Calculated properties

When Al3B5N8 (#8) (+2% uniaxial deformation along [100]) is calculated with DFT-r2SCAN, the calculated direct gap E_g,dir is 3.884 eV.
We ran SevenNet-0 (machine-learned potential) on SrZrGaSb (Amm2) (+2% uniaxial strain along [100]) (remark: doubtful: it relaxed to a cell whose proportions differ from the given one's by over 8%) and found that its average volume per atom is 28.2 Å3/atom.
When a nanosheet of ZrSe2 (zirconium(IV) selenide) is calculated with rSCAN, the electron affinity χ is 5.60 eV.
When TiWVC2 (R3m) (+1.2% biaxial strain in the (0001) plane) is calculated with DFT-PBEsol, the density of states N(E) averaged over approximately E_F ± 0.2 eV is 0.424 states/eV per atom, the E_strain is 4.521 meV per atom and the mean in-plane stress σ_∥ (positive = tensile) is 5.618 GPa.
When Ag2SnWS6 (#146) is calculated with MACE-MPA-0 (machine-learned potential), the C11 is 40.33 GPa, the C12 is 41.33 GPa, the C13 is 14.13 GPa, the C33 is 53.43 GPa and the C44 is -17.99 GPa.
We ran DFT-PBE on ordered GaP0.25As0.25Sb0.5 (#160) and found that its density of states N(E) averaged over approximately E_F ± 0.2 eV is 0.042 states/eV per atom.
When KCdCl3 (potassium trichlorocadmate) (#221) is calculated with SevenNet-l3i5 (machine-learned potential), the average volume per atom is 29.1 Å3/atom.
We ran rSCAN on Pb2TiSnO6 (I4mm) and found that its m_e* is 0.34 m_e.
We ran SCAN on MnSnNP (#156) and found that its density of states N(E) averaged over approximately E_F ± 0.2 eV is 0.341 states/eV per atom, its average v_F is 3.722 10⁵ m/s, its electron spin polarization in an energy window around E_F is -2.83 % and its largest local magnetic moment (spin contribution) is 2.970 Bohr magnetons.
We ran DFT-r2SCAN on perovskite-type Sc3BIn and found that its density of states N(E) averaged over approximately E_F ± 0.2 eV is 0.789 states/eV per atom, its shear modulus (VRH average) is 60.28 GPa, its Young's modulus (Voigt–Reuss–Hill average) is 145.5 GPa, its C11 is 174.2 GPa, its C12 is 36.89 GPa and its C44 is 55.26 GPa.
When TbFe2SnO6 (Amm2) is calculated with PBE+U, the average volume per atom is 13.3 Å3/atom.
When ordered Na2S0.5Se0.5 (#123) (biaxially strained by -2% in the (001) plane) is calculated with r²SCAN+D3(BJ) (remark: without LO-TO splitting), the ω_max(Γ) is 256 1/cm.